Formula, Space group, Method, Result
FeAgAl₂, "Pmmn, orthorhombic", r2SCAN meta-GGA, largest atomic moment 2.61 μB; magnetisation 0.00 T; size of the spin polarisation at Fermi level 0.00 %; lead of parallel spins over the best other order -7 meV per magnetic atom
Al₂SiO₅, "Pmmn, orthorhombic", HSE06 hybrid DFT, net moment 0.00 μB/atom
BaFe₂GeSe₆, "P2₁2₁2, orthorhombic", r2SCAN meta-GGA, energy of formation -0.79 eV/atom
CdIn₂PbAs₄, "I4̄2m, tetragonal", r2SCAN+rVV10, density 6.11 g/cm³; energy above competing phases 56 meV/atom; cohesive energy 2.94 eV/atom; states at Fermi level 0.00 per eV per atom